Calculated properties

Calculations on Ba4ClI4Sb (space group Immm) with PBEsol (remark: doubtful: the cell and its end members may not have kept one structure) yield an alloy formation enthalpy from the C2/m parent compounds Ba4SbI5 and Ba4SbCl5 of 13.61 meV per atom.
With PBEsol0+SOC, we obtain for Ba4Cl3I2Sb (space group Cm) (remark: doubtful: the cell and its end members may not have kept one structure) an alloy formation enthalpy from the C2/m parent compounds Ba4SbI5 and Ba4SbCl5 of 21.75 meV per atom.